DFT results

the reaction CH3CH2OH* → CH2CH2OH* + H* on Mo(110) precovered with 2.7 CH2CHCH2 per nm², 1.12 nm² cell by harmonic transition-state theory on RPBE//rev-vdW-DF2 (remark: any barrier to entering the layer is left out) → log₁₀ of the reaction probability per gas-surface collision at 300 °C, without blocking by the layer -14.0
the reaction HI* → H* + I* on Ru(0001) precovered with 3.1 Me-amd per nm², 1.59 nm² cell, Me-amd: N,N'-dimethylacetamidinate by harmonic transition-state theory on r2SCAN+rVV10//rev-vdW-DF2 (remark: the same calculation in rev-vdW-DF2 missed its lab check on clean surfaces' barriers; any barrier to entering the layer is left out; the saddle is mainly another motion than the bond's breaking) → log₁₀ of the reaction probability per gas-surface collision at 300 °C, without blocking by the layer -0.3
the reaction Ir(EtCp)(cod)* → Ir(cyclo[CCH2CH2CHCHCH2CH2CH])(EtCp)* + H* on Ir(211) precovered with 7.7 NH per nm², 1.82 nm² cell, cod: 1,5-cyclooctadiene by harmonic transition-state theory on rev-vdW-DF2 (remark: this method missed its lab check on clean surfaces' barriers; any barrier to entering the layer is left out; may be too fast, as any rise to the separated fragments isn't counted) → log₁₀ of the reaction probability per gas-surface collision at 300 °C, without blocking by the layer -3.7
*CH₃CH₂OH → *CH₃CHOH + *H on CH₂CHCH₂*-precovered Rh(111), 3.0 CH₂CHCH₂* nm⁻², 1.01 nm² cell by harmonic transition-state theory on RPBE//rev-vdW-DF2 (remark: any barrier to entering the layer is left out) → log₁₀ of the reaction probability per gas-surface collision at 300 °C, without blocking by the layer -15.5